{"compound": "C5H13Cl3N2Mg", "space_group": "No. 4", "method": "r2SCAN+D3(BJ)", "formation energy [eV atom⁻¹]": -0.53}
{"compound": "GaAlAg2S2Te2", "space_group": "No. 5", "method": "r²SCAN", "V/N [Å³/atom]": 25.6}
{"compound": "NbNaS3", "space_group": "No. 38", "method": "PET-OMAD-S (machine-learned potential)", "formation energy [eV atom⁻¹]": -0.89}
{"compound": "PbAlAgSe4", "space_group": "No. 82", "method": "HSE03", "theoretical smallest valence-to-conduction band gap at the same k-point [eV]": 1.159}
{"compound": "W3MoSSe7", "space_group": "No. 156", "method": "PBEsol+DMFT", "largest long-lived d-shell local moment in the paramagnetic state [μB]": 0.062, "max. instantaneous d moment [μB]": 1.752}
{"compound": "Li2BeSiTe4", "space_group": "No. 121", "method": "r²SCAN", "theoretical density [g cm⁻³]": 4.284, "average nearest-neighbour interatomic distance [Å]": 2.558, "unit-cell edge length a [Å]": 5.790, "lattice parameter c [Å]": 12.98, "mean bond length between the Li site and its 4 nearest neighbours [Å]": 2.709}
{"compound": "V5Se4", "space_group": "No. 87", "system": "at 4 gigapascals", "method": "r²SCAN", "mean density of states in a window of roughly ±0.2 eV centred on EF [states/eV per atom]": 0.658}
{"compound": "hexagonal VSi2", "system": "ε_biax = +1% in the (11-20) plane", "method": "CHGNet 0.3.0 (machine-learned potential)", "elastic strain energy [meV per atom]": 1.300, "mean in-plane normal stress in the tension-positive convention [GPa]": 1.788}